Compound & Symmetry & Case & Functional & Remark & Result \\
\hline
YbFCl & #129 & at a pressure of 3 GPa & HSE06 & doubtful: two programs disagree under PBEsol; 4f levels left out & calculated VBM–CBM gap 7.27 eV \\
Hf2SnSiO8 & #35 & - & PBEsol & - & cell volume per atom 11.1 Å^3/atom \\